Computed values

At the PBEsol level, C2InScSn (No. 115) shows an E_f of 0.91 eV/atom.

According to r²SCAN+rVV10, CaO4Sn2Zn (No. 99) has an E_f of -1.78 eV/atom.

At the PBE level, NbS5Ta (No. 6) shows an E_f of -0.61 eV/atom.

At the PBE level, CoCu2Al3 (Fmm2) (remark: doubtful: it includes the strain energy of another functional's geometry) shows an E_f of -0.10 eV/atom.

At the LDA level, AlCHf3 (No. 221) shows an E_f of -0.54 eV/atom.

At the PBE level, HfTi2Nb2N5 (R3m) shows an E_f of -1.44 eV/atom.

According to LDA, NSe3Zn (No. 12) has an E_f of 0.19 eV/atom.

According to r²SCAN, petedunnite (CaO6Si2Zn) has an E_f of -2.87 eV/atom.

At the PET-OMAD-S (machine-learned potential) level, Mg5Te6Zn (No. 157) shows an E_f of -0.75 eV/atom.

At the PET-OMat-S (machine-learned potential) level, N5Ta4W (No. 187) shows an E_f of -0.99 eV/atom.

At the LDA level, Sn3N4 (I-43d) shows an E_f of 0.04 eV/atom.

According to LDA, MoSe6Te2W3 (No. 25) (remark: doubtful: it includes the strain energy of another functional's geometry) has an E_f of -0.50 eV/atom.

At the vdW-DF-C09 level, CoGe4NiPt2 (No. 6) shows an E_f of -0.34 eV/atom.

According to PBE, Ni10In2Al3 (Pnnm) has an E_f of -0.26 eV/atom.

At the PBEsol+D3(BJ) level, BiSbSeTe2 (No. 160) shows an E_f of -0.25 eV/atom.

At the LDA level, HHg2 (No. 164) shows an E_f of 0.32 eV/atom.

At the r²SCAN level, Cr3AlB4 (Pmmm) shows an E_f of -0.35 eV/atom.

Experiment gives SZn (phase not stated) a formation enthalpy of -206 kJ/mol (298 K). At the PET-OMat-S (machine-learned potential) level, SZn (No. 156) shows an E_f of -0.82 eV/atom.

According to LDA, CsCuNa2Te2 (No. 99) has an E_f of -0.38 eV/atom.

At the LDA level, ordered Ta0.5Nb0.5N (No. 174) (remark: doubtful: it includes the strain energy of another functional's geometry) shows an E_f of -1.77 eV/atom.

According to vdW-DF-cx, LiNaNbSe2 (No. 156) has an E_f of -0.72 eV/atom.

According to PBEsol, AgAs4LuO12 (No. 2) has an E_f of -1.38 eV/atom.

Experimentally, FeSe (P63/mmc) has a formation enthalpy of -75 kJ/mol (NiAs type, 298 K). According to PBEsol, hexagonal FeSe (P63/mmc) has an E_f of -0.13 eV/atom.

At the revTPSS level, AlBBiPd6 (No. 174) (remark: doubtful: it includes the strain energy of another functional's geometry) shows an E_f of -0.41 eV/atom.